Simulation summary

PET-OMAD-S (machine-learned potential) gives the neutral Mg vacancy (13-fold site) in rhombohedral CuAg$_2$Mg$_4$ in No. 166 (28-atom host supercell, chemical potentials taken from the elemental phases) a defect formation enthalpy ΔH$_f$ of 1.16 eV.
HSE06 hybrid DFT gives orthorhombic ordered EuZn$_2$Si$_{1.5}$Ge$_{0.5}$ in No. 38 (remark: doubtful: it includes the strain energy of another functional's geometry) a formation enthalpy of -0.35 eV atom⁻¹.
HSE06 hybrid DFT gives a Pt atom occupying a Ni lattice site (4-fold site) in orthorhombic Ga$_4$Ni$_3$IrY$_2$ in No. 21 (on 1 of 9 sublattice sites) a density of electronic states g(E) within roughly 0.4 eV on either side of the Fermi level of 0.454 states/eV per atom.
DFT (PBEsol) gives Al substituting for Ge in SrPt4Ge12 in Im-3 (1 in 24) a substitution energy of 0.10 eV.
DFT (PBEsol) gives the (10-10) surface of MgZr6Bi2 in P-62m (6.7 Å film) a density of electronic states g(E) within roughly 0.2 eV on either side of the Fermi level of 1.559 states/eV per atom.
r2SCAN meta-GGA gives a (110) slab of cubic ZnCuPtTa in No. 216 (13.0 Å thick layer) a density of electronic states g(E) within roughly 0.2 eV on either side of the Fermi level of 0.559 states/eV per atom.
HSE06 hybrid DFT gives a Ta atom occupying a Mo lattice site in A15 IrMo$_3$ (with 8.33% tantalum) a density of electronic states g(E) within roughly 0.4 eV on either side of the Fermi level of 0.853 states/eV per atom.
AM05 predicts that a (010) slab of orthorhombic In$_5$Hf$_6$Sb in No. 65 (6.6 Å thick layer) (remark: doubtful: it includes the strain energy of another functional's geometry) has a γ$_{surf}$ of 1.50 J/m^2.
DFT (PBEsol) predicts that a Pd atom occupying an Au lattice site (next to 2 Al, 7 Au and 1 Sr) in triclinic Al$_2$Au$_{10}$Sr in No. 2 (on 1 of 20 sublattice sites) has a density of electronic states g(E) within roughly 0.4 eV on either side of the Fermi level of 0.272 states/eV per atom.
DFT (PBEsol) predicts that Si substituting for O (3-fold site) in CaCu2O3 in Pmmn (1 in 24) has a density of electronic states g(E) within roughly 0.4 eV on either side of the Fermi level of 0.281 states/eV per atom.
DFT (PBEsol) predicts that a Cu atom occupying a Cd lattice site in chalcopyrite CdSiP$_2$ (on 1 of 8 sublattice sites) has a substitution energy of 0.78 eV.
HISS gives a (001) slab of orthorhombic TaTlSe$_3$ in No. 62 (14.7 Å thick layer) a computed minimum vertical band gap of 1.247 eV.
r2SCAN meta-GGA gives the (11-20) surface of Sc2AsTe in P63/mmc (7.8 Å film) a ⟨d$_{NN}$⟩ of 2.687 Å, a slab thickness d between the centres of the outermost atoms of 6.534 Å and a shortest interatomic distance of 2.610 Å.
DFT-LDA predicts that a substitutional Cr atom in fcc Cu (on 1 of 27 sublattice sites) (remark: doubtful: it includes the strain energy of another functional's geometry) has a substitution energy of 2.25 eV.
HSE06 hybrid DFT gives a (100) slab of tetragonal CoCu$_2$Sr$_2$O$_2$Se$_2$ in No. 139 (3.9 Å thick layer) a computed bandgap of 0.00 eV.
DFT-LDA predicts that MoSiC2 in R3m has a density of electronic states g(E) within roughly 0.2 eV on either side of the Fermi level of 0.394 states/eV per atom and a ⟨v$_F$⟩ of 3.054 10⁵ m/s.
HSE06 hybrid DFT predicts that a (101) slab of tetragonal CoIr$_2$ in No. 139 (10.3 Å thick layer) has a work function φ of 4.67 eV.
When undoped TiBaO3 (tetragonal, P4mm) is measured, the band gap is 3.3 eV. DD-r2SCANH predicts that a Gd atom occupying a Ti lattice site in rhombohedral TiBaO$_3$ (on 1 of 7 sublattice sites) has a computed largest gap near E$_F$ of 3.845 eV, a computed energy gap between occupied and unoccupied states of 0.000 eV, a M$_{tot}$ per cell of 6 μB and a largest on-site spin moment of 6.778 μB.
r2SCAN meta-GGA predicts that a neutral Ni vacancy (next to 8 Al, 5 Ni and 1 Pt) in PtNi3Al4 in I4/mmm (32-atom cell, from the pure elements) has a defect formation enthalpy ΔH$_f$ of 1.07 eV.
HSE06 hybrid DFT gives NaGeF2Br in P21/m a computed bandgap of 4.71 eV.
SCAN+rVV10 predicts that orthorhombic ordered Sr$_{0.5}$Ca$_{0.5}$Co$_2$B$_2$ in No. 22 has a density of electronic states g(E) within roughly 0.4 eV on either side of the Fermi level of 0.283 states/eV per atom.
r2SCAN meta-GGA predicts that a Na atom occupying a Ga lattice site in chalcopyrite GaCuSe$_2$ (on 1 of 10 sublattice sites) has a lattice parameter along the a axis of 5.615 Å, a unit-cell edge length c of 11.23 Å, an average distance from the dopant site to its 4 nearest neighbors of 2.687 Å and a relative change in volume per atom of 1.469 %.
DFT (PBEsol) gives a (100) slab of tetragonal Rh$_4$Ir$_5$ in No. 139 (8.1 Å thick layer) a work function φ of 4.83 eV.
DFT (PBEsol) gives triclinic IrAl$_7$Pd$_8$ in No. 1 (middle impurity pair) (remark: doubtful: the cell, or its vacuum, may be too small for this result) an E(pair) − E(isolated defects) of -0.380 eV.